First-principles data

r²SCAN+U run on Mo2O7Th2 (#227) finished: largest atomic moment = 1.81 μB, magnetisation = 0.00 T, lead of parallel spins over the best other order = -19 meV per magnetic atom
PBEsol run on Fe4GaMn (#65) finished: largest atomic moment = 2.42 μB, magnetisation = 0.59 T, size of the spin polarisation at Fermi level = 13 %
r2SCAN run on CsH6IrMn (#19) finished: largest atomic moment = 3.88 μB, magnetisation = 0.00 T, lead of parallel spins over the best other order = -22 meV per magnetic atom
r²SCAN+U run on Li2GaMoO4 (P2/c) finished: largest atomic moment = 1.59 μB, magnetisation = 0.00 T, lead of parallel spins over the best other order = -486 meV per magnetic atom
r²SCAN+U run on AlO4V2 (#8) finished: largest atomic moment = 1.84 μB, magnetisation = 0.00 T, lead of parallel spins over the best other order = -196 meV per magnetic atom
r2SCAN run on MnCo2Al3 (P-3m1) finished: largest atomic moment = 3.27 μB, magnetisation = 0.73 T, size of the spin polarisation at Fermi level = 25 %, lead of parallel spins over the best other order = 8.6 meV per magnetic atom
r²SCAN+rVV10 run on AlBiMnSc2 (#129) finished: largest atomic moment = 3.67 μB, magnetisation = 0.00 T, size of the spin polarisation at Fermi level = 0.00 %, lead of parallel spins over the best other order = -140 meV per magnetic atom
r2SCAN run on CuGe2O5 (Pnnm) finished: largest atomic moment = 0.67 μB, magnetisation = 0.00 T, lead of parallel spins over the best other order = -51 meV per magnetic atom
r2SCAN run on Co3RhSi2 (#166) (remark: the magnetic order is undecided) finished: largest atomic moment = 1.94 μB, magnetisation = 0.00 T, size of the spin polarisation at Fermi level = 0.00 %, lead of parallel spins over the best other order = -1 meV per magnetic atom
r2SCAN run on KMn4IrAs2 (P4/mmm) finished: largest atomic moment = 3.88 μB, magnetisation = 0.00 T, size of the spin polarisation at Fermi level = 0.00 %, lead of parallel spins over the best other order = -286 meV per magnetic atom
r²SCAN+rVV10 run on Ir2O7Ti (#3) finished: largest atomic moment = 0.60 μB, magnetisation = 0.00 T, size of the spin polarisation at Fermi level = 0.00 %, lead of parallel spins over the best other order = -17 meV per magnetic atom
r2SCAN run on RbFeSiO4 (Cm) finished: largest atomic moment = 3.58 μB, magnetisation = 0.00 T, lead of parallel spins over the best other order = -189.1 meV per magnetic atom